Simulation summary

Y3Ni5Si (Imma, orthorhombic)
functional: DFT-r2SCAN
formation energy: -0.5 eV per atom

Mn2CoZnN (P4/mmm, tetragonal)
functional: DFT-r2SCAN
formation energy: -0.3 eV per atom

YScAgZn (F-43m, cubic)
functional: DFT-r2SCAN
formation energy: -0.3 eV per atom

palladium diarsenide (Pnnm, orthorhombic)
functional: DFT-r2SCAN
formation energy: -0.3 eV per atom

Li2AgVCl6 (R3, rhombohedral)
functional: r2SCAN+U
formation energy: -1.5 eV per atom

WCrSi2 (P4mm, tetragonal)
functional: DFT-r2SCAN
formation energy: -0.2 eV per atom

C4H13N3NiO6V2 (P-1, triclinic)
functional: r2SCAN+rVV10
formation energy: -0.9 eV per atom

cubic perovskite BaNpO3
functional: r2SCAN+U
formation energy: -3.4 eV per atom

Ba3Pt2Zn4 (C2/m, monoclinic)
functional: DFT-r2SCAN
formation energy: -0.5 eV per atom

Pa2BrCl8 (C2/m)
functional: r2SCAN+rVV10
formation energy: -2.1 eV per atom

La2Cu3Al5 (Ibam, orthorhombic)
functional: DFT-r2SCAN
formation energy: -0.5 eV per atom

Hf2PdZn (P4/mmm, tetragonal)
functional: DFT-r2SCAN
formation energy: -0.4 eV per atom

Ac2BiH3 (C2/m, monoclinic)
functional: DFT-r2SCAN
formation energy: -0.9 eV per atom

V2Pd9Zn (P4/mmm, tetragonal)
functional: DFT-r2SCAN
formation energy: -0.3 eV per atom

Tl9YSe6 (I4/m, tetragonal)
functional: r2SCAN+rVV10
formation energy: -0.7 eV per atom

Hf6FeIn2 (P-62m, hexagonal)
functional: DFT-r2SCAN
formation energy: -0.2 eV per atom